r2SCAN meta-GGA gives the (01-11) surface of NaV3N4 (sodium vanadium nitride) in P-3m1 an E_vac − EF of 3.3 eV.